ordered Mg0.5Zn0.5Se in Pmc2_1, #26 | DFT-r2SCAN | hole effective mass mh* harmonically averaged over directions 0.457 m0
Ni5Pd3Cu4Sn4 in Pmmm | optB86b-vdW (remark: doubtful: it includes the strain energy of another functional's geometry) | energy of mixing ΔE_mix (reference states: Pd2CuSn and Ni2CuSn, both in space group Pmmm) 21.65 meV per atom
PbAt2 in R-3m, sheet, 1 layer | r²SCAN+rVV10+SOC | conduction band minimum below the vacuum level 4.23 eV
Ga2La5 in C2/c, #15, indium-for-gallium substitution, sublattice concentration 1/8 | vdW-DF-C09 (remark: doubtful: the cells may differ in a second way, such as a distortion that only some of them made, so their differences needn't come from the stated change) | near-Fermi-level density of states (DOS, window half-width ≈ 0.4 eV) 1.194 states/eV per atom
IrTaTi2 in P4/mmm, #123, (110) surface plane, 8.7 Å thick film | DFT-PBEsol | near-Fermi-level density of states (DOS, window half-width ≈ 0.2 eV) 0.958 states/eV per atom
Ba5Nb4O15 in P-3m1, Sb substituting for Nb (3-fold site), 1 in 4 | DFT-r2SCAN | unit-cell edge length a 5.807 Å | c 11.86 Å | average bond length at the dopant site (3 nearest neighbors) 1.903 Å | change in average atomic volume 0.239 %
Al8Cu2Ni2PtCo3 in I4mm, #107 | DFT-PBEsol | average volume per atom 12.2 Å^3/atom
AgBS2, thin (001)-oriented layer, around 9 Å in thickness, indices relative to the ordered structure's axes, outermost S exchanged for O | DFT-r2SCAN | conduction band minimum below the vacuum level 4.19 eV
HfWSi in Pnma, neutral Hf vacancy, 24-atom cell | DFT-r2SCAN | near-Fermi-level density of states (DOS, window half-width ≈ 0.4 eV) 0.304 states/eV per atom
ordered Hf2In0.5Ga0.5N in P-6m2, #187 | PET-MAD-S 1.6 (machine-learned potential) | modulus of rigidity (Hill average) 93.80 GPa | polycrystalline Young's modulus (Hill) 229.1 GPa | elastic stiffness constant C11 263.8 GPa | elastic stiffness constant C12 63.18 GPa | elastic stiffness constant C13 87.02 GPa | elastic stiffness constant C33 231.2 GPa
Sn2Pd3Au2 in C2/m, #12, (001) surface plane, 13.1 Å thick film | OFR2 | near-Fermi-level density of states (DOS, window half-width ≈ 0.2 eV) 0.393 states/eV per atom
In2PdPtTi2 in P-6m2, #187, gallium-for-indium substitution (next to 3 Pd, 2 Pt and 6 Ti), sublattice concentration 1/12 | N12 | near-Fermi-level density of states (DOS, window half-width ≈ 0.4 eV) 0.804 states/eV per atom
OsLiCl6 in C2/m, #12, neutral antisite chlorine on the lithium sublattice, simulation box of 32 atoms | vdW-DF2 | total magnetization of the cell 0.002 μB | max. atomic spin moment ms 1.827 μB
In3ScS6 in P2_1/m, #11, neutral indium vacancy (site 2 of 3), simulation box of 40 atoms | DFT-HSE06 (remark: doubtful) | total magnetization of the cell 0.000 μB | max. atomic spin moment ms 0.000 μB
CoMg in Fd-3m, #227, copper-for-cobalt substitution (site 1 of 2), sublattice concentration 1/12 | SevenNet-l3i5 (machine-learned potential) | ΔE_sub 0.72 eV
SrCsSb in P4/nmm, #129 | PET-OMAD-S (machine-learned potential) | K0 16 GPa